Computed values

| compound | case | theory | remark | result |
|---|---|---|---|---|
| amorphous InGaZnO4 | O atom (bonded to 2 In and 1 Ga at 1.83 to 2.18 Å), defect-free, quenched sample 8 | r²SCAN with semicore states | such values missed their lab check; a learned potential made the glass | ¹⁷O quadrupolar coupling constant C_Q 5.68 MHz |
| amorphous 2:2:1 indium-gallium-zinc oxide | O atom (bonded to 2 Ga and 1 Zn at 1.80 to 1.96 Å), defect-free, quenched sample 2 | HSE06 on r²SCAN geometries | such values missed their lab check; a learned potential made the glass | ¹⁷O quadrupolar coupling constant C_Q 5.77 MHz |
| amorphous In-Ga oxide (In:Ga = 3:1) | O atom (bonded to 2 In and 1 Ga; 3.48 Å from the defect) at interstitial H (charge -1; as a hydroxyl; nearest metals Ga at 2.5 Å, Ga at 2.5 Å, In at 2.5 Å, In at 2.6 Å and In at 2.7 Å) | LAK on r²SCAN geometries | such values missed their lab check; a learned potential made the glass; metals trap two of the electrons, and in HSE06 such forms are almost never as stable as charge +1 | ¹⁷O quadrupolar coupling constant C_Q 4.30 MHz |
| amorphous 4:2:3 indium-gallium-zinc oxide | O atom (bonded to 2 In, 1 Ga and 1 Zn; 2.92 Å from the defect) at an O vacancy holding one H (charge -1; as H on metal; the missing O was bonded to 2 In and 2 Zn; nearest metals Zn at 1.8 Å, Zn at 1.9 Å, In at 2.1 Å, In at 2.5 Å and Zn at 3.6 Å) | r²SCAN | such values missed their lab check; a learned potential made the glass; it may ionize in a larger cell; metals trap two of the electrons, and in HSE06 such forms are almost never as stable as charge +1 | ¹⁷O quadrupolar coupling constant C_Q -2.31 MHz; electric field gradient asymmetry parameter 0.68 |
| amorphous In-Ga-Zn oxide (In:Ga:Zn = 1:1:2) | O atom (bonded to 1 In, 1 Ga and 2 Zn at 1.90 to 2.30 Å), defect-free, quenched sample 6 | HSE06 on r²SCAN geometries | such values missed their lab check; a learned potential made the glass | ¹⁷O quadrupolar coupling constant C_Q 4.18 MHz |
| amorphous In-Zn oxide (In:Zn = 1:3) | O atom (bonded to 2 In and 2 Zn at 1.99 to 2.30 Å), defect-free, quenched sample 4 | HSE06 on r²SCAN geometries | such values missed their lab check; a learned potential made the glass | ¹⁷O quadrupolar coupling constant C_Q 1.93 MHz |
| amorphous Ga2O3 | O atom (bonded to 3 Ga; 2.80 Å from the defect) at interstitial H (charge +1; as a hydroxyl; nearest metals Ga at 2.5 Å, Ga at 2.7 Å, Ga at 2.8 Å, Ga at 2.8 Å and Ga at 2.8 Å) | r²SCAN | such values missed their lab check; a learned potential made the glass | ¹⁷O quadrupolar coupling constant C_Q 5.64 MHz; electric field gradient asymmetry parameter 0.34 |